| formula | system | method | remark | result |
|---|---|---|---|---|
| methylated a-SiO2 representing SiOCH, with surface densities of 2.8 nm⁻² for Si-CH3 and 1.4 nm⁻² for OH | RuO4 adsorbed on a full inhibitor layer of pivalic acid (bound by tBuCOOH + OH* → C5H9O2* + H2O; 0.7 per nm²), 1.45 nm² cell, gas at 10 Pa | transition-state theory on r2SCAN+rVV10 | not checked against measurements; one patch of a glass that a learned potential made; the slab may have a lower form; with estimated vibrations | log10 of the fractional coverage of physisorbed or chemisorbed intact molecules in equilibrium with the gas at 250 °C, not counting reactions -6.3 |
| titanium-doped Hf0.5Zr0.5O2 in the polar Pca2_1 phase, Ti on 6.25% of cation sites | clamped to the polar phase's (111) plane at +3% biaxial strain, in its own lowest orientation, one quasi-random Hf15Zr15Ti2O64 cell | LDA | not checked against measurements | shortest lattice parameter of the pseudocubic cell 5.037 Å; pseudocubic lattice parameter b_pc, with a_pc ≤ b_pc ≤ c_pc 5.040 Å; longest pseudocubic axis 5.265 Å |
| Si(111), with one H on each top Si atom | Cl atom (in ClF, which has no bond to the surface; bonded to F) of reacted ClF3 (split into ClF (with no bond to the surface) and 2 × F (on Si)), coverage 0.87 per nm² | r2SCAN+rVV10 | other products may be lower | d_Cl-F 1.65 Å; height above the topmost non-hydrogen atom of the adsorbate-free surface 3.7 Å |
| tetragonal (P42/nmc) ZrO2 with Si on 6.25% of the cation sites | clamped to the polar phase's (111) plane at +2% biaxial strain, in its own lowest orientation, one quasi-random Zr30Si2O64 cell | r2SCAN+rVV10 | the tetragonal cell is distorted, and is tetragonal only on average | crystal volume per cation-sublattice site 34.07 Å3; average biaxial film stress σ_f (compressive negative) 2.7 GPa |
| Pca2₁ Hf0.5Zr0.5O2:N (9.38% anion-site substitution, 4.69% of O sites vacant for charge compensation) | stress-free, one quasi-random Hf16Zr16O55N6 cell | PBEsol | not checked against measurements; a more distorted form of the stress-free polar phase is lower | mean electronic dielectric constant 5.63 |
| baddeleyite (zirconia) | Cl-on-O substitution (Cl_O), charge +2, spin 1/2, on the O site with 3 Zr at a mean 2.09 Å, about C1 symmetry, nucleus: Zr with 6 O at 2.03 to 2.20 Å and 1 Cl at 2.48 Å, 4.2 Å from the atom with the most spin | HSE06 | this charge is never the stable one; the isotropic part is numerically unsure by about 3 MHz; the isotropic part lacks core polarization | ⁹¹Zr hyperfine interaction tensor eigenvalue closest to zero 1.89 MHz; ⁹¹Zr principal hyperfine coupling constant of intermediate magnitude 2.22 MHz; ⁹¹Zr principal hyperfine coupling constant of largest magnitude 2.33 MHz |
| amorphous La2O3 on amorphous HfO2 | O atom (bonded to 1 Hf at 1.96 Å and 2 La at 2.42 to 2.44 Å; 1.5 Å into the amorphous La2O3 from the interface) in a stack | PBEsol ΔSCF on HSE06 geometries | atoms' shifts narrowly missed their lab check; one small model of the interface | O 1s core-level shift with respect to the mean binding energy in the a-La2O3 interior 0.30 eV; O 1s XPS shift (initial-state part, referenced to the average peak position inside the amorphous La2O3 film) 0.14 eV; electronic relaxation contribution to the O 1s BE shift from the average over interior oxygen atoms of the amorphous La2O3 0.16 eV |
| the reaction Ru(EtCp)(dmpd)* → Ru(dmpd)* + (EtCp)* on Ru(0001) precovered with 7.5 O per nm² | 1.59 nm² cell, dmpd: 2,4-dimethylpentadienyl | harmonic transition-state theory on RPBE//rev-vdW-DF2 | DFT didn't follow the whole path; may be too fast, as any rise to the separated fragments isn't counted; the reactant is unbound in this method, so this means little | log10(k_f/s⁻¹) at 200 °C -3.3; log10(k_f/s⁻¹) at 300 °C -0.4; log10(k_f/s⁻¹) at 400 °C 1.6 |
| H(ads) on Ir(211) predosed with F to 14.6 atoms per nm² | 1.09 nm² cell | rev-vdW-DF2 | this method missed its lab check on clean surfaces; the layer has a lower arrangement that the search missed | formation energy referenced to gas-phase H2 -0.23 eV; adsorption energy difference from the bare surface (positive if weaker) 0.54 eV |
| isolated neutral He–Mg atom pair | lowest electronic state found, the interaction energy over the bare nuclei's repulsion | scalar-relativistic r2SCAN | not checked against measurements | φ(r = 0.6 Å) 0.110; φ(r = 0.7 Å) 0.0823; φ(r = 0.8 Å) 0.0601; φ(r = 0.9 Å) 0.0435; φ(r = 1 Å) 0.0317; φ(r = 1.1 Å) 0.0233 |
| gas-phase reaction SiI3OCH(CH3)2 → CH3CHCH2 + SiI3OH | - | optB88-vdW//PBE0-D3(BJ) | not checked against measurements | heat of reaction, ΔH, at 298 K 71.5 kJ/mol |
| hydroxylated α-Al2O3(0001) surface with 15.3 bridging OH groups per nm² | O atom (in AlHO; bonded to H and Al) of the adsorbed product of the step (O)2AlMe* + H2O → (O)2Al(OH)* + CH4 (earlier: AlMe3 monomer binds at O-H and loses Me as CH4, then the grafted group loses Me as CH4 to another O-H), coverage 0.73 per nm² | r2SCAN+rVV10 | the product may have lower forms | d_O-H 0.95 Å; d_O-Al 1.70 Å; height above the topmost non-hydrogen atom of the adsorbate-free surface 2.7 Å |